Computed values

| compound | space group | theory | remark | formation enthalpy [eV per atom] |
|---|---|---|---|---|
| Ag-Cu-Zn compound AgCu<sub>4</sub>Zn<sub>5</sub> | P4/mmm | LDA | doubtful: it includes the strain energy of another functional's geometry | -0.10 |
| Sc-Ir-Ni-Cu compound Sc<sub>4</sub>IrNi<sub>2</sub>Cu | R-3m | PET-OMat-S (machine-learned potential) | - | -0.60 |
| Mg-Cd-Hf-Pt compound MgCdHf<sub>2</sub>Pt<sub>3</sub> | Pm | rev-vdW-DF2 | doubtful: it includes the strain energy of another functional's geometry | -0.79 |
| brannerite-type ZnV<sub>2</sub>O<sub>6</sub> | C2/m | r2SCAN | - | -2.36 |
| LaAgCu | C2/m | WC | doubtful: it includes the strain energy of another functional's geometry | -0.19 |
| Sc-Ni-Al compound ScNi<sub>2</sub>Al<sub>2</sub> | P4/nmm | vdW-DF-cx | doubtful: it includes the strain energy of another functional's geometry | -0.52 |
| cesium rubidium silver arsenide (CsRb<sub>2</sub>Ag<sub>3</sub>As<sub>2</sub>) | R-3m | TM | - | -0.33 |
| PdSeO3 | C2/m | rVV10 | - | -0.70 |
| Ta-Mn-Ni-Rh compound TaMnNi<sub>3</sub>Rh<sub>3</sub> | Amm2 | r2SCAN+rVV10 | doubtful: it includes the strain energy of another functional's geometry | -0.36 |
| Ba<sub>4</sub>AsP | P4/mmm | r2SCAN | - | -1.07 |
| copper zinc bromide (Cu<sub>2</sub>ZnBr<sub>4</sub>) | P-42m | PBEsol | - | -0.63 |
| Ba2Pt2In | C2/c | r2SCAN+D3(BJ)-ATM | doubtful: it includes the strain energy of another functional's geometry | -0.85 |